The reaction Si-O + HF → Si-F + H-O of one molecule with one Si-O bond in SiOₓ (amorphous, x = 1.75, cell formula Si40O70) (at one 1.65 Å bond picked for a low transition state, with the attacked Si bonded to 3 O and 1 Si, and the leaving O to 2 Si at an angle of 135° to the bond) was studied in PBE0-D3(BJ) on r2SCAN+rVV10 geometries (remark: the same calculation in r2SCAN+rVV10 missed its lab check on reaction energies; the glass is a bond-switching model), where its product-state energy with the free molecule plus empty glass as the zero of energy (negative = more stable) equals -0.74 eV.
Sc on La's site in hexagonal La2O3 (P-3m1) (in its lowest form at each charge) was studied in HSE06 (remark: the supercell may bias an open shell's anisotropy; unreliable, as a carrier is only weakly bound; not checked against measurements), where its sensitivity of the defect formation energy to biaxial tensile strain in the (001) plane, charge state -1, electron chemical potential at the VBM equals 51 meV/%, its strain derivative of the defect formation energy for uniaxial stress along [100] (tensile strain positive), charge state -1, E_F at the VBM, minimum over defect orientations equals -5 meV/% and its upper limit over orientations of the formation energy vs. tensile strain slope, uniaxial stress along [100], charge -1, Fermi energy at the valence band edge equals 15 meV/%.
Within RPBE//rev-vdW-DF2, the decomposition of adsorbed SiH3N(C(CH3)(NCH3))(CH3) to adsorbed N,N'-dimethylacetamidinate and adsorbed SiH3 over Si-terminated CoSi2(111) (Me-amd: N,N'-dimethylacetamidinate) is found to have an apparent activation barrier, referenced to the gas-phase reactant of 1.31 eV.
The reaction Al-O + H2O → Al-OH + H-O of one molecule with one Al-O bond in amorphous HfAl2O5 (at one 1.75 Å bond picked as typical, with the attacked Al bonded to 4 O, and the leaving O to 1 Al and 2 Hf at angles of 96° and 126° to the bond) was studied in r2SCAN+rVV10 (remark: a learned potential made the glass), where its calculated E_LUMO − E_HOMO at Γ for the starting cell without the molecule equals 4.72 eV and its calculated cell bandgap at the Γ point with the molecule adjacent, prior to reaction equals 4.48 eV.
Within ωB97X-D3(BJ), gaseous YCl3(OH2) (name: aquatrichloroyttrium) is found to have a Hirshfeld charge of the yttrium atom of 0.69 e, a minimum Hirshfeld atomic charge q(Cl) of -0.32 e, a maximum Cl partial atomic charge (Hirshfeld) of -0.31 e and a Hirshfeld charge on the aqua ligand of 0.26 e.
gaseous NiCl2(OMe2)⁻ (doublet, in loosely held pieces, anion of: dichloro(dimethyl ether)nickel) was studied in ωB97X-D3(BJ), where its zero-point energy equals 2.260 eV.
Within ωB97X-D3(BJ), an intermediate of the gas-phase reaction Hf(CH3O)3Cp + HOSiH2OSiH2OH → Hf(OSiH2OSiH2OH)(CH3O)3 + CpH (singlet, whose only reacting bonds are the old H-O and the new Hf-O and the new H-C; path: direct proton transfer from the second OH; second reactant: a molecular model of a pair of neighbouring silanols; surface modeled: silica) is found to have a scissile Hf–C bond distance of 3.02 Å, a bond order (Mayer) of the Hf–C bond broken on going from reactants to products of 0.26, a H-O distance (shorter bond that the reaction breaks) of 0.98 Å, a H-O Mayer bond order (shorter bond that the reaction breaks) of 0.87, a H-O distance (longer bond that the reaction breaks) of 2.54 Å and a H-O Mayer bond order (longer bond that the reaction breaks) of 0.00.
rutile-structured TiO2 with Ti-site co-substitution of 2 Ga and 1 W per 8-f.u. supercell (lowest arrangement found, stress-free, space group C2, the ideal rutile cell's axes a ≤ b) was studied in PBEsol (remark: not checked against measurements), where its unit-cell edge length a equals 4.605 Å, its b-axis lattice constant equals 4.605 Å, its lattice parameter c equals 2.955 Å, its volume per formula unit equals 31.33 Å³ and its max(abs(α − 90°), abs(β − 90°), abs(γ − 90°)) equals 1.1 degrees.
Within r2SCAN with semicore states, an O atom (bonded to 1 In, 1 Ga and 2 Zn at 1.85 to 2.19 Å) in amorphous In-Ga-Zn oxide (In:Ga:Zn = 2:1:2) (defect-free, quenched sample 4) (remark: such values missed their lab check; a learned potential made the glass) is found to have a ¹⁷O C_Q of 2.71 MHz.
gaseous SiF3 was studied in ωB97M-V//ωB97X-D3(BJ), where its ground-state spin multiplicity (2S+1) equals 2.
Within r2SCAN, ScGe2 (Cmcm) is found to have a lattice parameter along the a axis of 3.8665 Å, a b lattice parameter of 15.0658 Å and a lattice parameter c of 3.7867 Å.
An In atom (bonded to 5 O at 2.13 to 2.34 Å) in amorphous In-Ga-O with In:Ga = 1:1 (defect-free, quenched sample 3) was studied in HSE06 on r2SCAN geometries (remark: such values missed their lab check, which had only other elements; a learned potential made the glass), where its C_Q (e²qQ/h) of ¹¹⁵In equals 301 MHz.
Within r2SCAN+rVV10, a free-standing (001) slab of polar orthorhombic (Pca21) HfO2 with 8 cation layers (polar axis c, with 1 × (F⁻ added on the positive face and O replaced by F on the negative face) per 26 Å² cell) (remark: not checked against measurements) is found to have an interlayer relaxation between cation layers 1 and 2 relative to the bulk (numbered from the positive polar surface) of -5.4 %, an interlayer relaxation between cation layers 2 and 3 relative to the bulk (numbered from the positive polar surface) of -0.8 %, an interlayer relaxation between cation layers 3 and 4 relative to the bulk (numbered from the positive polar surface) of -0.5 %, an interlayer relaxation between cation layers 4 and 5 relative to the bulk (numbered from the positive polar surface) of -0.2 %, an interlayer relaxation between cation layers 5 and 6 relative to the bulk (numbered from the positive polar surface) of -0.2 % and an interlayer relaxation between cation layers 6 and 7 relative to the bulk (numbered from the positive polar surface) of 0.5 %.
H interstitial in amorphous In-Ga-Zn-O (In:Ga:Zn = 4:2:3) (168-atom sample no. 4) was studied in HISS + transition-state theory with r2SCAN prefactors (remark: a learned potential made the glass; the activation energy is too high, to judge by measurements), where its log10 of the defect diffusion coefficient in cm²/s for charge state +1 at 100 °C equals -24.5, its log10 of the defect diffusion coefficient in cm²/s for charge state +1 at 200 °C equals -19.5, its log10 of the defect diffusion coefficient in cm²/s for charge state +1 at 300 °C equals -16.2 and its log10 of the defect diffusion coefficient in cm²/s for charge state +1 at 400 °C equals -13.9.
the F⁻-induced scission of the Sn–O bond of Sn(OH)3-OSi(OH)3 (a model cluster for Sn silicate) in water (3 further explicit waters, etchant at 1 mol/L, a path on which the metal first binds the new group) was studied in LC-ωPBE-D3(BJ)/SMD//B3LYP-D4 (remark: this method missed its lab check; the metal has fewer neighbors than in many solids, so may react far more easily than its film; the metal may hold too few waters; ωB97M-V's barriers on metals are below measured ones; forms with a further bridge, which can be much lower, were left out), where its Gibbs free energy barrier at 25 °C (largest rise from the reactants or any preceding minimum) equals 34.2 kJ mol⁻¹ and its decadic logarithm of the Eyring–Polanyi rate per bond in s⁻¹ at 25 °C with etchant at 1 mol dm⁻³ equals 6.8.
Within r2SCAN+rVV10, adsorbed HF on clean IrO2(110) (coverage 0.83 per nm², reacted: split into F (on Ir) and H (on O), 1 F-H bond opened) (remark: the thin slab distorts) is found to have a summed Bader charge over the original adsorbate atoms of 0.00 e and a ΔWF on adsorption of 0.12 eV.